First-principles data

| formula | symmetry | method | remark | energy of mixing from Li2AgBi and Li2AgSb in the F-43m structure [meV/atom] |
|---|---|---|---|---|
| Li8Ag4Bi3Sb (lithium silver bismuth antimonide) | P-43m | DFT-PBE | doubtful: it includes the strain energy of another functional's geometry | 1.383 |
| Li4Ag2BiSb (lithium silver bismuth antimonide) | P-4m2 | DFT-PBEsol | - | 2.031 |
| Li8Ag4BiSb3 (lithium silver bismuth antimonide) | P-43m | DFT-PBEsol | doubtful: the cell and its end members may not have kept one structure | 1.564 |